Simulation summary

HSE06 predicts that Pt₂Pd₃ (I4/mmm) has a B0 of 218 GPa.

r2SCAN predicts that PdZnO₂ (R3̄m) (applied [11̄00]–[0001] shear of +5.4%) has a mean density of states in a window of roughly ±0.2 eV centred on EF of 0.667 states/eV per atom, a mean Fermi speed of 3.761 10⁵ m/s, an energy relative to the unstrained structure of 4.698 meV/atom and a σ_shear of 2.376 GPa.

HSEsol gives In2B2NAs3 (Amm2) (at 3 GPa) (remark: doubtful) a mean density of states in a window of roughly ±0.2 eV centred on EF of 0.266 states/eV per atom.

PBEsol gives CaPb₂S₃ (P3̄m1) (at the lattice parameters of CaSn₂S₃) a theoretical lowest direct band-gap energy E_dir of 0.861 eV.